Calculated properties

Within PBEsol, Ti3Cu2 (space group I4/mmm) is found to have an elastic constant C33 of 172.2 GPa, an elastic constant C44 of 87.74 GPa, a Drude plasma energy (mean over directions) of 4.018 eV, a Drude plasma energy (in the basal plane) of 4.461 eV, a resistivity times mean free path, ρλ (mean over directions) of 9.134 10⁻¹⁶ Ω m² and a resistivity times mean free path, ρλ (in the basal plane) of 7.268 10⁻¹⁶ Ω m².

Within PBEsol, the Sc-Ru-Cu compound Sc3RuCu2 (space group P4/mmm) is found to have an elastic constant C33 of 158.8 GPa, an elastic constant C44 of 53.02 GPa, a Drude plasma energy (mean over directions) of 5.123 eV, a Drude plasma energy (in the basal plane) of 4.924 eV, a Drude plasma energy (along c) of 5.499 eV and a resistivity times mean free path, ρλ (mean over directions) of 9.857 10⁻¹⁶ Ω m².

Within PBEsol, the W-Pt-Ru compound WPtRu (space group P4/nmm) is found to have an elastic constant C33 of 511.8 GPa, an elastic constant C44 of 125.1 GPa, a Poisson's ratio (Hill average) of 0.300, a longitudinal speed of sound in a polycrystal of 5.265 km/s, a transverse speed of sound in a polycrystal of 2.814 km/s and an elastic Debye temperature of 382.3 K.

TiTaW2Mo4 (space group R-3m) was studied in PBEsol, where its elastic constant C33 equals 380.0 GPa, its elastic constant C44 equals 120.0 GPa, its Poisson's ratio (Hill average) equals 0.323, its longitudinal speed of sound in a polycrystal equals 5.545 km/s, its transverse speed of sound in a polycrystal equals 2.834 km/s and its elastic Debye temperature equals 378.1 K.

SnPtS2Se2 (space group P-6m2) was studied in optB86b-vdW, where its elastic constant C33 equals 68.13 GPa, its elastic constant C44 equals 3.94 GPa and its Poisson's ratio (Hill average) equals 0.383.

cadmium lead bromide (CdPbBr6) (space group R-3) was studied in PBEsol, where its elastic constant C33 equals 41.61 GPa, its elastic constant C44 equals 12.55 GPa, its Poisson's ratio (Hill average) equals 0.294, its longitudinal speed of sound in a polycrystal equals 2.423 km/s, its transverse speed of sound in a polycrystal equals 1.309 km/s and its elastic Debye temperature equals 139.7 K.

Within PBEsol, vanadium titanium silicide (VTiSi) (space group I4/mmm) is found to have an elastic constant C33 of 324.2 GPa, an elastic constant C44 of 70.64 GPa, a Drude plasma energy (in the basal plane) of 4.051 eV, a resistivity times mean free path, ρλ (mean over directions) of 10.65 10⁻¹⁶ Ω m², a resistivity times mean free path, ρλ (in the basal plane) of 9.198 10⁻¹⁶ Ω m² and a resistivity times mean free path, ρλ (along c) of 15.55 10⁻¹⁶ Ω m².

Within PBEsol, barium copper silver carbide (Ba2CuAgC) (space group P4/mmm) is found to have an elastic constant C33 of 161.6 GPa, an elastic constant C44 of 15.06 GPa, a Drude plasma energy (mean over directions) of 3.024 eV, a Drude plasma energy (in the basal plane) of 2.700 eV, a Drude plasma energy (along c) of 3.585 eV and a resistivity times mean free path, ρλ (mean over directions) of 24.56 10⁻¹⁶ Ω m².

magnesium lanthanum platinum germanide (MgLaPtGe2) (space group I-4m2) was studied in PBEsol, where its elastic constant C33 equals 172.2 GPa, its elastic constant C44 equals 67.98 GPa, its Poisson's ratio (Hill average) equals 0.262, its longitudinal speed of sound in a polycrystal equals 4.576 km/s, its transverse speed of sound in a polycrystal equals 2.601 km/s and its elastic Debye temperature equals 319.4 K.

Within PBEsol, CaMgSF2 (space group P4mm) is found to have an elastic constant C33 of 87.06 GPa, an elastic constant C44 of 20.88 GPa, a Poisson's ratio (Hill average) of 0.316, a longitudinal speed of sound in a polycrystal of 6.411 km/s, a transverse speed of sound in a polycrystal of 3.325 km/s and an elastic Debye temperature of 439.5 K.

Within PBEsol, strontium platinum aluminum silicide (SrPtAl2Si) (space group I4mm) is found to have an elastic constant C33 of 163.2 GPa, an elastic constant C44 of 53.61 GPa, a Drude plasma energy (mean over directions) of 4.824 eV, a Drude plasma energy (in the basal plane) of 5.088 eV, a Drude plasma energy (along c) of 4.247 eV and a resistivity times mean free path, ρλ (mean over directions) of 14.19 10⁻¹⁶ Ω m².

Within HSE06, the Zr-Ti-In compound Zr4TiIn (space group P4/mmm) is found to have an elastic constant C33 of 161.0 GPa, an elastic constant C44 of 53.93 GPa, a Poisson's ratio (Hill average) of 0.286, a longitudinal speed of sound in a polycrystal of 4.918 km/s, a transverse speed of sound in a polycrystal of 2.691 km/s and an elastic Debye temperature of 318.6 K.

the Rh-Pt-Ga compound RhPt2Ga2 (space group P-3m1) was studied in PBEsol, where its elastic constant C33 equals 290.6 GPa, its elastic constant C44 equals 60.69 GPa, its Poisson's ratio (Hill average) equals 0.343, its longitudinal speed of sound in a polycrystal equals 4.507 km/s, its transverse speed of sound in a polycrystal equals 2.203 km/s and its elastic Debye temperature equals 297.1 K.

the Sc-Au-Ag compound Sc2Au3Ag (space group P4mm) was studied in r2SCAN, where its elastic constant C33 equals 225.3 GPa, its elastic constant C44 equals 53.59 GPa, its Drude plasma energy (mean over directions) equals 4.264 eV, its Drude plasma energy (in the basal plane) equals 4.622 eV, its Drude plasma energy (along c) equals 3.439 eV and its resistivity times mean free path, ρλ (mean over directions) equals 17.98 10⁻¹⁶ Ω m².

the K-Sr-In compound K2SrIn (space group P4/mmm) was studied in HSE06, where its elastic constant C33 equals 11.54 GPa, its elastic constant C44 equals 3.88 GPa, its Poisson's ratio (Hill average) equals 0.311, its longitudinal speed of sound in a polycrystal equals 2.338 km/s, its transverse speed of sound in a polycrystal equals 1.225 km/s and its elastic Debye temperature equals 109.8 K.

Within PBEsol, potassium scandium cadmium fluoride (KScCdF6) (space group P312) is found to have an elastic constant C33 of 23.44 GPa, an elastic constant C44 of 11.92 GPa, a Poisson's ratio (Hill average) of 0.312, a longitudinal speed of sound in a polycrystal of 3.683 km/s, a transverse speed of sound in a polycrystal of 1.924 km/s and an elastic Debye temperature of 247.5 K.